[transition-state theory on ωB97M-V//r2SCAN+rVV10] amorphous SiO2 with 4.1 OH per nm², carrying the product of O-H* + Mo(C6H6)2 → O-Mo(C6H6)(C6H6·H)*, reaction Mo(C6H6)(C6H6·H)* + H2 → MoH(C6H6)(C6H6·H)* + H* (with that H on an atom that held the fragment, and then MoC12H14 leaves to the gas), 1.45 nm² cell, gas at 10 Pa (remark: not checked against measurements; a lower path may exist; one patch of a glass that a learned potential made; the precursor's own reaction is doubtful; the slab has a lower form; with estimated vibrations): Arrhenius E_a of the reaction from the adsorbed state at 250 °C = 0.68 eV, common logarithm of the forward reaction rate coefficient (per second, from the adsorbed state) at 250 °C = 5.2, log10 of the backward rate constant (s⁻¹) at 250 °C = 6.9, log10 of the reactive sticking coefficient at 250 °C = -8.7